First-principles data

Crystal & Symmetry & Case & Theory & Remark & Result & measured \\
\hline
Na2InCrO4 & C2/m & -1.5% biaxial strain in the (001) plane & PBE & - & atomic volume 11.5 A^3/atom & - \\
CoFe & R-3m & - & PBEsol & - & magnetic moment per atom 1.92 Bohr magnetons per atom & CoFe (CsCl type (B2), Pm-3m): saturation moment per atom 2.35 μB (atomically ordered) \\
LaMnAu2 & P4/mmm & - & revPBE & - & magnetic moment per atom 1.04 Bohr magnetons per atom & - \\
PtSSe & P3m1 & P3m1 ordering, 38% unlike pairs & rev-vdW-DF2 & doubtful: it includes the strain energy of another functional's geometry & ΔE relative to the P-3m1 ordered structure (25% unlike pairs) -3.394 meV/atom & - \\
SiGe & Imm2 & (100) in-plane biaxial strain of -1.5% & Tersoff (force field) & - & atomic volume 20.8 A^3/atom & - \\
W2Re2S5Se3 & P3m1 & - & PBE+D3(BJ) & - & formation energy -0.52 eV atom⁻¹ & - \\
Y3NbO7 & Cmmm & at 10 GPa & PW91 & - & reciprocal of the direction-averaged inverse hole effective mass 1.507 mₑ & - \\
CdSb2TiS6 & R3 & - & HSE06 & - & theoretical direct gap E_g,dir 1.546 eV & - \\